Relaxed structures from a DFT study of interstitial Na near the interface of SiO2 on Si(001) (model 2)

They can include metastable forms and reference structures, such as a clean host or a free molecule. Learned potentials proposed many of the starting structures, and made any amorphous part.

A periodic cell (H12NaO168Si334, charge +1), relaxed in HSE06:
515
Lattice="12.1738 12.1738 0 -12.1738 12.1738 0 0.0833 -0.0539 29.9199" pbc="T T T"
H -0.072 8.158 0.074
H -0.072 20.334 0.072
Si -3.125 6.942 0.235
Si -3.124 19.114 0.228
Si -5.143 10.743 0.552
Si 7.032 10.744 0.555
Si 4.105 5.252 0.685
O -4.337 7.925 0.694
O 7.839 7.923 0.688
Si 4.105 17.424 0.687
Si -11.241 12.576 0.838
Si 0.931 12.576 0.839
O -3.577 5.571 0.96
O -3.576 17.742 0.952
Si -2.122 3.007 1.114
O 3.891 6.8 1.089
Si -1.028 7.746 1.115
Si -2.121 15.181 1.111
O 3.887 18.972 1.09
Si -1.027 19.92 1.111
Si 0.012 4.096 1.239
O -10.129 11.426 1.172
O 2.043 11.426 1.171
H -8.645 13.397 1.166
H 3.528 13.395 1.17
Si -7.258 13.927 1.245
Si 4.914 13.926 1.246
Si 0.013 16.269 1.237
Si -1.263 11.636 1.285
Si 10.912 11.637 1.285
O 2.986 9.098 1.909
O 2.986 21.271 1.909
Si -4.863 8.844 1.962
Si 7.313 8.841 1.958
Si -6.02 12.22 2.229
Si 6.154 12.221 2.23
Si 1.129 2.335 2.308
Si -3.44 4.588 2.26
Si 1.129 14.508 2.308
Si -3.44 16.762 2.255
Si 3.544 7.652 2.435
Si -7.433 15.931 2.381
Si 4.74 15.929 2.383
Si 3.543 19.825 2.436
Si -0.128 6.065 2.485
Si -1.181 9.647 2.487
Si -9.66 10.56 2.474
Si 2.514 10.561 2.473
Si -2.252 13.32 2.5
Si 9.923 13.32 2.501
Si -0.128 18.239 2.483
Si -1.181 21.821 2.485
Si -6.586 8.005 3.527
Si 5.589 8.005 3.525
Si -3.144 9.188 3.637
Si 9.029 9.187 3.635
Si -7.816 11.493 3.626
Si 4.357 11.493 3.626
Si -5.437 16.443 3.55
Si 6.736 16.442 3.553
Si 2.957 3.002 3.685
Si 1.792 6.674 3.715
Si -4.242 12.831 3.651
Si 7.932 12.832 3.652
Si 2.956 15.175 3.687
Si 1.792 18.847 3.715
Si -1.902 5.456 3.843
Si 0.636 10.217 3.843
Si -1.903 17.63 3.84
Si 0.636 22.391 3.843
Si -0.525 1.812 3.887
Si -0.526 13.986 3.886
Si -6.044 6.124 4.907
Si 6.13 6.124 4.905
Si -7.235 9.715 5.031
Si 4.939 9.715 5.03
Si -3.682 10.992 5.031
Si 8.491 10.992 5.03
Si -8.495 13.336 4.98
Si 3.679 13.336 4.981
Si -4.866 14.648 5
Si 7.308 14.648 5.003
Si 2.39 4.833 5.056
Si -2.538 7.35 5.058
Si 0.048 12.104 5.136
Si 2.39 17.007 5.056
Si -2.538 19.524 5.055
Si 0.048 24.277 5.137
Si -1.201 3.652 5.171
Si 1.222 8.425 5.179
Si -1.202 15.827 5.169
Si 1.221 20.598 5.179
Si 4.29 5.475 6.31
Si 4.29 17.65 6.312
Si -4.32 6.701 6.414
Si -0.674 7.884 6.441
Si -9.071 9.091 6.411
Si 3.104 9.091 6.41
Si -5.469 10.358 6.415
Si 6.704 10.359 6.415
Si -1.836 11.535 6.411
Si 10.336 11.536 6.41
Si -10.279 12.734 6.421
Si 1.895 12.734 6.42
Si -6.688 14 6.355
Si 5.486 14.001 6.357
Si -3.062 15.203 6.432
Si 9.112 15.204 6.434
Si -4.32 18.875 6.412
Si -0.675 20.058 6.439
Si 0.619 4.267 6.494
Si 0.618 16.442 6.492
Si 3.679 7.266 7.746
Si -6.08 12.184 7.742
Si 6.094 12.185 7.744
Si -7.293 15.83 7.716
Si 4.882 15.831 7.718
Si 3.68 19.441 7.748
Si 1.252 2.393 7.774
Si -3.673 4.87 7.768
Si -0.032 6.086 7.822
Si -4.896 8.528 7.773
Si 7.277 8.528 7.771
Si -1.235 9.725 7.786
Si -9.692 10.917 7.776
Si 2.482 10.918 7.775
Si -2.434 13.363 7.763
Si 9.739 13.364 7.764
Si 1.253 14.568 7.771
Si -3.674 17.044 7.766
Si -0.031 18.261 7.82
Si -1.236 21.899 7.784
Si -0.589 1.772 9.117
Si 3.069 3.034 9.115
Si 1.834 6.712 9.121
Si -6.711 7.913 9.134
Si 5.462 7.914 9.131
Si -3.066 9.116 9.126
Si 9.107 9.117 9.123
Si 0.624 10.329 9.115
Si -7.882 11.569 9.12
Si 4.289 11.571 9.12
Si -4.252 12.753 9.108
Si 7.921 12.757 9.111
Si -0.587 13.946 9.114
Si 3.068 15.209 9.115
Si -5.487 16.419 9.122
Si 6.688 16.42 9.125
Si 1.833 18.887 9.121
Si 0.621 22.503 9.114
Si -1.855 5.457 9.156
Si -1.855 17.631 9.152
Si -1.229 3.594 10.459
Si 2.442 4.871 10.452
Si -6.073 6.096 10.473
Si 6.098 6.095 10.468
Si -2.448 7.314 10.488
Si 1.229 8.531 10.505
Si -7.304 9.755 10.486
Si 4.867 9.755 10.484
Si -3.648 10.943 10.486
Si 8.527 10.944 10.484
Si 0.022 12.13 10.505
Si -8.507 13.373 10.488
Si 3.666 13.376 10.491
Si -4.886 14.558 10.457
Si 7.288 14.561 10.462
Si -1.227 15.768 10.454
Si 2.443 17.046 10.452
Si -2.447 19.488 10.483
Si 1.227 20.708 10.505
Si 0.019 24.301 10.508
Si 0.602 4.245 11.78
Si 4.276 5.478 11.808
Si -4.262 6.727 11.848
Si -0.628 7.936 11.847
Si -5.478 10.365 11.835
Si 6.692 10.372 11.827
Si -3.054 15.124 11.796
Si 9.118 15.129 11.805
Si 0.601 16.418 11.777
Si 4.275 17.653 11.808
Si -4.264 18.899 11.839
Si -0.631 20.11 11.846
Si -9.129 9.188 11.861
Si 3.047 9.185 11.863
Si -1.808 11.496 11.861
Si 10.361 11.496 11.866
Si -10.316 12.736 11.867
Si 1.857 12.738 11.87
Si -6.687 13.957 11.857
Si 5.484 13.964 11.861
Si 1.246 2.436 13.126
Si -3.671 4.817 13.079
Si -0.053 6.065 13.116
Si 3.693 7.331 13.132
Si 1.245 14.614 13.13
Si -3.671 16.987 13.066
Si -0.049 18.24 13.113
Si 3.692 19.509 13.126
Si -4.822 8.6 13.209
Si 7.35 8.603 13.193
Si -2.461 13.303 13.195
Si 9.712 13.304 13.199
Si -7.272 15.823 13.157
Si 4.903 15.831 13.166
Si -1.193 9.719 13.314
Si -9.743 10.945 13.341
Si 2.429 10.943 13.34
Si -6.143 12.12 13.255
Si 6.032 12.124 13.253
Si -1.194 21.889 13.318
Si -0.577 1.79 14.436
Si 1.8 6.739 14.357
Si -0.581 13.963 14.437
Si -1.903 17.582 14.437
Si 1.804 18.91 14.355
Si 3.083 3.03 14.479
Si -1.9 5.416 14.45
Si -6.655 7.959 14.497
Si 5.529 7.969 14.495
Si 3.079 15.213 14.484
Si -5.426 16.423 14.5
Si 6.744 16.436 14.513
Si -4.296 12.675 14.578
Si 7.869 12.69 14.582
Si -3.037 9.162 14.69
Si 9.118 9.166 14.687
Si -7.907 11.499 14.745
Si 4.264 11.503 14.737
Si 0.598 10.347 14.756
Si 0.599 22.522 14.756
Si 2.534 4.974 15.655
Si 2.543 17.161 15.67
Si -1.202 3.59 15.765
Si -5.815 6.201 15.791
Si -2.773 7.105 15.845
Si -4.775 14.595 15.828
Si 7.398 14.61 15.835
Si -1.202 15.768 15.769
Si -5.822 18.364 15.768
Si -2.766 19.277 15.821
Si 3.662 13.46 15.945
Si 1.173 20.522 15.945
Si -0.023 0.146 16.005
Si 1.151 8.342 15.951
Si -0.022 12.322 16.006
Si -8.511 13.46 15.953
Si -7.314 9.565 16.101
Si 4.853 9.569 16.1
Si -3.689 10.978 16.145
Si 8.491 10.989 16.142
O -4.304 6.653 16.411
O -4.285 18.75 16.48
Si 0.614 4.478 16.93
Si 0.611 16.666 16.93
Si 4.217 6.038 16.973
Si 4.227 18.211 16.997
Si -0.692 7.276 17.102
Si -0.677 19.468 17.077
Si -2.07 12.434 17.239
Si 10.104 12.448 17.233
Si -6.607 14.161 17.183
Si 5.557 14.171 17.176
Si -2.827 14.752 17.162
Si 9.344 14.774 17.168
Si 3.201 8.22 17.257
Si -10.384 13.095 17.334
Si 1.791 13.103 17.331
Si 3.214 20.389 17.272
Si -5.433 9.963 17.532
Si 6.73 10.004 17.528
O -0.052 5.845 17.566
O -0.086 18.024 17.573
O -6.802 15.547 18.03
O 5.307 15.528 18.031
H -10.016 11.971 18.228
H 2.156 11.985 18.234
O -6.173 13.042 18.269
O 5.998 13.049 18.256
Si 1.477 3.013 18.498
O -0.841 8.062 18.505
Si 1.465 15.193 18.494
O -0.864 20.265 18.474
O -3.065 3.369 18.621
Si 4.287 4.414 18.64
O -3.109 15.574 18.635
Si 4.27 16.59 18.671
Na -4.04 17.807 18.679
O 2.996 8.5 18.868
O 2.987 20.668 18.879
O 2.933 3.598 18.983
Si -6.167 11.611 19.008
Si 6.009 11.642 19.022
O 2.894 15.796 19.008
O -2.233 10.152 19.154
O 9.882 10.163 19.181
Si -4.888 8.402 19.347
Si 7.278 8.477 19.347
O -3.338 7.855 19.413
Si -1.671 11.644 19.396
Si 10.48 11.658 19.395
O -3.349 20.019 19.382
O -5.918 7.139 19.495
O 6.344 7.114 19.498
Si -1.919 8.628 19.538
Si -1.921 20.824 19.525
O -7.648 11.369 19.62
O 4.53 11.381 19.63
O 0.538 2.976 19.814
O 0.487 15.13 19.787
O -0.126 23.847 19.848
O -0.106 11.699 19.852
O 4.92 4.963 20.03
O 4.885 17.116 20.067
O -5.114 11.68 20.243
Si 8.911 15.389 20.226
O 7.062 11.712 20.252
Si -3.266 15.324 20.25
Si 2.935 8.327 20.476
O -4.27 14.115 20.534
O 7.903 14.163 20.505
Si 2.937 20.483 20.488
Si 5.395 6.376 20.636
H -5.099 9.221 20.561
H 7.084 9.234 20.6
O -2.526 12.217 20.649
O 9.64 12.244 20.647
Si 5.387 18.536 20.642
O -9.856 12.184 20.788
O 2.33 12.204 20.808
O -1.834 2.887 20.893
O 1.457 7.879 20.939
O -1.843 15.059 20.926
O -3.954 16.663 20.902
O 1.439 20.064 20.936
O -3.908 4.499 20.976
O 4.108 7.293 20.958
O -1.182 8.637 20.962
Si -8.529 11.258 20.965
Si 3.651 11.272 20.977
Si -4.054 12.587 21.035
Si 8.118 12.653 21.026
O 4.072 19.429 20.985
O -1.203 20.793 20.952
Si -0.262 2.764 21.19
O -8.939 9.722 21.189
O 3.229 9.735 21.182
Si -11.43 12.099 21.162
Si 0.755 12.107 21.175
Si -0.254 14.935 21.194
O 0.171 1.313 21.743
Si 0.036 7.892 21.722
Si 0.027 20.069 21.722
O -0.448 6.36 21.818
O 0.179 13.494 21.762
O -0.462 18.536 21.823
O -5.852 5.989 21.917
O -5.843 18.16 21.907
O -7.64 11.702 22.226
O 4.545 11.694 22.241
O 0.099 3.839 22.319
O 0.635 10.983 22.295
O 0.114 16.026 22.3
Si -4.825 16.948 22.289
Si 7.353 16.96 22.3
O 0.629 23.152 22.289
H -4.239 12.454 22.479
H 7.933 12.52 22.471
O -5.566 15.579 22.728
O 6.595 15.591 22.742
Si -0.171 5.279 22.972
Si -0.158 17.456 22.973
O 0.133 8.63 23.167
O 0.107 20.807 23.166
O -3.88 17.38 23.525
O -3.92 5.219 23.578
Si 0.053 10.201 23.564
Si 0.046 22.38 23.563
O 1.148 5.773 23.736
O -7.184 13.733 23.722
O 4.989 13.735 23.731
O 1.158 17.953 23.734
O -1.46 10.728 23.805
O 10.711 10.739 23.807
Si -7.569 12.17 23.765
Si 4.608 12.176 23.777
O -1.366 5.309 24.037
O -1.349 17.468 24.044
Si -6.056 14.809 24.079
Si 6.117 14.818 24.084
O -9.014 11.921 24.44
O 3.159 11.922 24.443
Si -2.756 4.796 24.63
O -6.449 11.384 24.603
O 5.723 11.387 24.62
Si -2.746 16.961 24.62
O -2.628 15.351 24.744
O -2.625 3.185 24.755
O -3.964 10.628 24.788
O 8.21 10.63 24.79
O -4.837 14.04 24.827
O 7.335 14.044 24.833
O 0.98 10.493 24.86
O 0.981 22.664 24.855
O 3.233 5.231 25.023
O 5.613 6.35 24.959
O -5.847 8.87 24.97
O 6.327 8.873 24.97
Si -2.446 11.088 25.036
Si 9.726 11.097 25.04
O -6.698 15.921 25.039
O 3.233 17.406 25.036
O 5.612 18.521 24.966
O 5.467 15.913 25.062
Si 1.65 5.404 25.211
O -2.515 12.707 25.217
O 9.656 12.713 25.225
Si 1.652 17.579 25.213
Si -5.447 10.384 25.357
Si 6.729 10.386 25.363
Si 4.742 5.095 25.494
Si -9.786 10.983 25.498
Si 2.388 10.985 25.502
Si -3.337 14.084 25.45
Si 8.834 14.093 25.454
Si 4.743 17.268 25.503
O 0.978 3.983 25.639
O 0.978 16.155 25.632
Si -6.134 7.594 25.898
Si 6.036 7.596 25.896
O -8.866 9.717 25.899
O 3.306 9.718 25.902
O -2.995 5.47 26.084
O -3.014 17.643 26.061
O 1.274 6.624 26.209
O -1.864 10.189 26.241
O 10.311 10.192 26.241
O 1.264 18.796 26.209
O -9.265 14.631 26.566
O 2.906 14.624 26.572
Si 1.379 2.913 26.793
O -4.815 7.24 26.757
O 7.354 7.239 26.755
Si 1.378 15.087 26.792
O 0.448 1.565 26.852
O -7.338 7.899 26.927
O 4.83 7.896 26.923
O -10.041 11.762 26.884
O 2.132 11.764 26.888
O 0.445 13.74 26.852
O -5.519 10.55 26.982
O 6.66 10.542 26.99
O -3.399 14.382 27.031
O 8.771 14.385 27.037
O 4.74 5.138 27.106
O 4.739 17.316 27.117
H -8.557 14.795 27.194
H 3.619 14.808 27.188
Si -3.911 6.021 27.299
Si -8.451 8.995 27.295
Si 3.721 8.994 27.297
Si -3.916 18.192 27.292
O -0.159 8.507 27.51
O -0.161 20.681 27.51
Si 1.083 7.433 27.6
Si -1.048 9.878 27.589
Si 1.082 19.608 27.6
Si -1.049 22.054 27.589
Si -11.276 12.406 27.691
Si 0.895 12.408 27.692
O -4.877 16.971 27.771
O 7.299 16.976 27.779
O 2.417 8.296 27.939
O -0.171 11.212 27.868
O 2.417 20.471 27.934
O -0.169 23.384 27.87
O -6.757 15.078 28.099
O 5.42 15.079 28.102
O 1.161 3.694 28.173
O 1.157 15.875 28.167
Si -6.411 16.667 28.16
Si 5.765 16.669 28.165
O -7.752 10.036 28.331
O 4.424 10.032 28.334
O -6.691 12.456 28.292
O 5.485 12.454 28.293
Si -6.347 10.86 28.369
Si 5.829 10.859 28.374
O -3.041 6.581 28.549
O -2.885 12.328 28.529
O 9.29 12.329 28.531
O -3.041 18.749 28.539
Si -3.304 13.889 28.552
Si 8.869 13.89 28.555
O 0.908 6.28 28.741
O 0.91 18.457 28.744
O -2.169 9.791 28.777
O -2.17 21.965 28.777
Si -6.323 13.835 29.059
Si 5.851 13.835 29.06
O -10.901 12.902 29.188
O 1.269 12.905 29.189
Si 1.3 4.796 29.321
O -4.73 13.979 29.296
O 7.443 13.975 29.302
Si 1.301 16.971 29.32
O -2.322 2.652 29.427
O -2.32 14.826 29.423
Si -2.779 11.091 29.607
Si 9.395 11.092 29.608
O -6.703 17.292 29.608
O 5.474 17.29 29.617
O 2.86 4.745 29.799
O 2.861 16.916 29.798
